r2SCAN-D4//ωB97X-D3(BJ) predicts that the gas-phase EI fragmentation MoHCl2 + e⁻ → [MoHCl]⁺ (rearrangement ion) + Cl + 2e⁻ (remark: not checked against measurements) has an E_th (thermochemical, 0 K) of 12.35 eV.
ωB97M-V//ωB97X-D3(BJ) gives dissociative electron attachment to gas-phase CH2FCHF yielding F⁻ and C2H3F (parent molecule: 1,2-difluoroethyl radical) (remark: not checked against measurements) an E_th (thermochemical, 0 K) of -1.36 eV.